| compound | space group | theory | result |
|---|---|---|---|
| Y4Ag3In2 | C2/m | r²SCAN | colour CIELAB (L*) 77; colour CIELAB (a*) 1; colour CIELAB (b*) 3; colour CIELAB (C*) 3 |
| Ba₂CaWN₄ | Pbca | r²SCAN | electrons per atom (filled shells, Ba 5p) 6.0; band centre from the valence band top (filled shells, Ba 5p) -11.78 eV; electrons per atom (filled shells, W 5d) 3.9; band centre from the valence band top (filled shells, W 5d) -2.90 eV; electrons per atom (filled shells, N 2p) 4.4; band centre from the valence band top (filled shells, N 2p) -1.52 eV |
| Ca2CuF8 | C2/m | r²SCAN | electron mass (along b) 10 m_e; electron mass (at 31° from the normal to the ab plane) 13 m_e |
| Y4Ag3Sn | I4/mmm | r²SCAN | resistivity times mean free path along worst axis 23.6 ×10⁻¹⁶ Ω m² |
| barium orthotellurate | R3̄ | r2SCAN shifted to the HSE06 gap | refractive index at 589 nm (across c) 1.92; refractive index at 589 nm (along c) 1.89 |
| Ni₇PtSi₈ | P1̄ | r²SCAN | states at the Fermi level per eV per atom of its element (Ni 3d) 0.28; states at the Fermi level per eV per atom of its element (Pt 5d) 0.14; states at the Fermi level per eV per atom of its element (Si 3p) 0.19 |
| CsLuCdTe₃ | Cmcm | r2SCAN+rVV10 | mean Bader charge (Cs) 0.78 e; mean Bader charge (Lu) 1.83 e; mean Bader charge (Cd) 0.48 e; mean Bader charge (Te) -1.03 e |
| Li6Zr2O7 | C2/c | r2SCAN shifted to the HSE06 gap | refractive index at 589 nm (nearly perpendicular to the bc plane) 1.84; refractive index at 589 nm (along b) 1.86; refractive index at 589 nm (at 3° from c) 1.87 |
| La₃Pt₄In₂Ge₂ | P3̄m1 | r²SCAN | states at the Fermi level per eV per atom of its element (Ge 4p) 0.49 |
| KMnBr2F | P4/mmm | HSE | sizes of the largest moments within atomic spheres (Mn) 4.09 μB |
| Y₈GeSb₃Te₄ | R3̄m | r2SCAN+rVV10 | shear modulus 40.7 GPa; Young's modulus 101 GPa; Poisson ratio 0.24; density 5.97 g/cm³; hydrostatic bulk modulus 66.2 GPa; universal anisotropy index 1.1 |
| C₄H₄KN₃O₅ | P2₁/c | HSE | calculated least direct gap 5.17 eV; calculated band gap with spin-orbit coupling 5.17 eV |